Calculated properties

Crystal; Symmetry; Case; Functional; Result; measured
GeS (germanium monosulfide); Cmcm; -; r²SCAN+rVV10; formation energy -0.2 eV/atom; GeS (orthorhombic, Pnma): formation enthalpy -69 kJ/mol
Sn₂O₃ (tin sesquioxide); R3̄; -; HSE; theoretical band gap 3.2 eV; -
MnPt₅; Cmmm; -; r²SCAN; formation energy -0.4 eV/atom; -
Li₂BeI₄; I4̄; -; r²SCAN+rVV10; bulk modulus 17 GPa; -
SeO₂ (selenium(IV) oxide); P4₂/mbc; (2 0 1) facet; r²SCAN; ionization potential 7.8 eV; -
TcOs3; P63/mmc; -; the RPA on formation and cohesion (on r²SCAN's orbitals); "cohesive energy by the RPA 8.32 eV per atom; formation energy by the RPA -0.081 eV per atom"; -
YSb₃Te₆; P2₁/m; -; r²SCAN+rVV10; "density 6.08 g/cm³; energy above competing phases 33 meV/atom; cohesive energy 3.26 eV/atom"; -
SrInI₃; Cmcm; (0 1 1) facet; r²SCAN+rVV10; surface energy 0.2 J/m2; -